First-principles data

Task: estimate the r2SCAN+rVV10 result for the reaction Ru(tmm)(CO)3 → Ru(tmm)(CO)2* + CO (Ru(tmm)(CO)3 = tricarbonyl(trimethylenemethane)ruthenium) on F-terminated amorphous HfO2 (6.7 F nm⁻²) (1.19 nm² cell) (remark: one patch of a glass that a learned potential made; the slab has a lower form).
Answer: final-state (FS) bond length of the new Ru–F bond 2.20 angstrom

Task: estimate the transition-state theory on r2SCAN+rVV10 result for the reaction Mo(cht)(CO)2* + H2 → Mo(cht)(CO)(H2)* + CO on AlN(0001), with NH2 on three in four of the top Al atoms and NH3 on the rest, carrying the product of Mo(cht)(CO)3 → Mo(cht)(CO)2* + CO (1.00 nm² cell, gas at 10 Pa) (remark: not checked against measurements; the ligand could probably leave far faster unaided; the polar slab has an unscreened field; with estimated vibrations).
Answer: log10 of the frequency factor for reaction of the adsorbed molecule in s⁻¹ at 250 °C 11.0 and log10 of the first-order rate constant for reaction of the adsorbed species, in s⁻¹, at 250 °C -8.6

Q: What does r2SCAN+rVV10 give for the reaction C4H10O3P* + H2 → BuPO3H2 + H* at a full inhibitor layer of butylphosphonic acid (bound by BuPO3H2 + OH* → PC4H10O3* + H2O; 1.4 per nm²) on native oxide of tungsten, modeled as amorphous WO3 with 4.1 OH per nm² (1.46 nm² cell) (remark: this method missed its lab check on layers' densities and losses; one patch of a glass that a learned potential made; other bonds change too)?
A: The overall reaction energy, separated reactants to separated products is 2.51 eV and the E_des of the gaseous product is 1.26 eV.

Task: estimate the optB88-vdW//r2SCAN+rVV10 result for the reaction [C2H3O2]* + Ru(PhEt)(Et-chd) → [C2H3O2]Ru(PhEt)* + Et-chd (Ru(PhEt)(Et-chd) = (1-ethyl-1,4-cyclohexadiene)(ethylbenzene)ruthenium) at a full inhibitor layer of acetic acid (bound by AcOH → C2H3O2* + ½ H2; 6.7 per nm²) on bare Cu(111) (1.48 nm² cell) (remark: not checked against measurements).
Answer: overall reaction energy, separated reactants to separated products 1.34 eV